[MGGAC] GaMnLa3S7 in P63, no. 173, H_{i}^{×}, 24-atom simulation cell (remark: not the ground state): M_tot per cell = 8.998 μB, largest on-site spin moment = 4.275 μB
[vdW-DF-cx] NbW₂ReSe₈ in Imm2, neutral Re antisite on the Se site (site 1 of 4), 24-atom cell: M_tot per cell = 3 μB, largest on-site spin moment = 2.142 μB